Computed values

Crystal & Space group & Theory & Result \\
\hline
orthorhombic Y₄O₄Se₃ & Amm2, no. 38 & r²SCAN & m_e* 0.23 m_0 \\
Li8Sb2Se & Immm & r²SCAN & formation energy from the elements -0.89 eV atom⁻¹ \\
monoclinic Mg₂TaN₃ & C2/m, no. 12 & r²SCAN shifted to the HSE06 gap & computed optical absorption onset relative to E_g 1.08 eV; absorption threshold for vertical transitions at α = 10 μm⁻¹ 3.68 eV; coefficient of direct absorption for 589 nm light 0.00 per μm; ideal PCE at 0.5 μm absorber thickness (direct transitions only) 2.4 % \\
tetragonal NpTa₄O₁₂ & I4/mmm, no. 139 & r²SCAN & m_e* 17.00 m_0 \\